Calculated properties

Within TASK, GaSe2 [P1] is found to have a hole conductivity effective mass (directional harmonic mean) of 0.907 m_0.

C8H6N2O2S4 [P-1] (at 0.5 GPa) was studied in rVV10 (remark: doubtful: the cell isn't fully relaxed), where its hole conductivity effective mass (directional harmonic mean) equals 0.670 m_0.

RbNaBa2P2 [P-4m2] was studied in DFT-r2SCAN, where its hole conductivity effective mass (directional harmonic mean) equals 1.261 m_0, its G_VRH equals 9.94 GPa, its modulus of elasticity (Hill average) equals 26.54 GPa, its stiffness matrix element C11 equals 41.05 GPa and its stiffness matrix element C12 equals 25.30 GPa.

Within r2SCAN+D3(BJ), SiI3At [Pmn2_1] is found to have a hole conductivity effective mass (directional harmonic mean) of 1.050 m_0.

Within TASK, Mg5OSe4 [Immm] is found to have a hole conductivity effective mass (directional harmonic mean) of 0.531 m_0.

alpha-krypton difluoride [I4/mmm] (at 0.5 GPa) was studied in GLLB-SC (remark: doubtful: the differences between the cells may be largely numerical noise or rounding), where its hole conductivity effective mass (directional harmonic mean) equals 3.956 m_0.

LaScAl2O6 [Imm2] was studied in DFT-r2SCAN, where its hole conductivity effective mass (directional harmonic mean) equals 1.127 m_0.

Within DFT-PBEsol, Au2ZnSiSe4 [Pmn2_1] (-2% uniaxial strain along [001]) (remark: doubtful) is found to have a hole conductivity effective mass (directional harmonic mean) of 0.586 m_0.

MgBe3Se4 [P-43m] (+3% biaxial strain in the (001) plane, other dimensions held) was studied in rSCAN, where its hole conductivity effective mass (directional harmonic mean) equals 0.502 m_0, its E(ε) − E(0) equals 15.98 meV/atom and its half-trace of the in-plane stress tensor (compression negative) equals 4.242 GPa.

Sc3InAlN5 [R3m] (+1.5% biaxial strain in the (10-10) plane) was studied in DFT-r2SCAN, where its hole conductivity effective mass (directional harmonic mean) equals 0.665 m_0, its E(ε) − E(0) equals 6.409 meV/atom and its half-trace of the in-plane stress tensor (compression negative) equals 6.321 GPa.

Within optB86b-vdW, C2H6N10O2 [P-1] (+2% biaxial strain in the (001) plane, other dimensions held) (remark: doubtful) is found to have a hole conductivity effective mass (directional harmonic mean) of 5.021 m_0.

HfWO5 [Pm] (+1% biaxial strain in the (001) plane) was studied in DFT-r2SCAN (remark: doubtful), where its hole conductivity effective mass (directional harmonic mean) equals 2.502 m_0.

Within rVV10, C8H14O4 [P1] (+1% biaxial strain in the (010) plane, other dimensions held) (remark: doubtful) is found to have a hole conductivity effective mass (directional harmonic mean) of 5.044 m_0.

C4H5IN2O [P-1] was studied in PBEsol+D3, where its hole conductivity effective mass (directional harmonic mean) equals 3.175 m_0.

Within DFT-PBEsol, wurtzite CdSe [P63mc] (-1.2% uniaxial strain along [1-100]) is found to have a hole conductivity effective mass (directional harmonic mean) of 0.169 m_0, an E(ε) − E(0) of 0.533 meV/atom and a tension-positive uniaxial stress of -0.499 GPa. In experiments on unstrained CdSe (P63mc), the hole mass is 0.6 m_e.

K2PbCl4 (potassium tetrachloroplumbate(II)) [C2/m] was studied in DFT-PBEsol, where its hole conductivity effective mass (directional harmonic mean) equals 1.149 m_0, its G_VRH equals 8.30 GPa, its modulus of elasticity (Hill average) equals 21.28 GPa, its polycrystalline Poisson's ratio ν (Hill average) equals 0.282 and its polycrystalline longitudinal sound velocity equals 2.879 km/s.